{"formula": "monoclinic TiGe2O6", "sg": "C2, #5", "case": "(001)-oriented surface, d_slab = 5.9 Å", "xc": "DFT (PBE)", "ionization potential [eV]": 7.78}
{"formula": "LiSbO3", "sg": "R-3", "case": "(11-20) surface, 10.4 Å film", "xc": "r2SCAN meta-GGA", "ionization potential [eV]": 7.61}
{"formula": "tetragonal ordered Cs0.5K0.5F", "sg": "P4/mmm, #123", "case": "(110)-oriented surface, d_slab = 5.7 Å", "xc": "r2SCAN meta-GGA", "ionization potential [eV]": 5.45}
{"formula": "Sn4S3O", "case": "sheet", "xc": "DFT (PBE)", "ionization potential [eV]": 4.85}